Calculated properties

| crystal | space group | method | P–O nearest-neighbor distance [Å] | Sn–O nearest-neighbor distance [Å] |
|---|---|---|---|---|
| Sn3(P2O7)2 | P-1 | r2SCAN+rVV10 | 1.49 | 2.00 |